[SCAN] monoclinic Na5AuBr2Cl2 (C2/m, #12) (remark: doubtful: it includes the strain energy of another functional's geometry): ΔE_mix vs. C2/m Na5AuCl4 and C2/m Na5AuBr4 = 3.715 meV/atom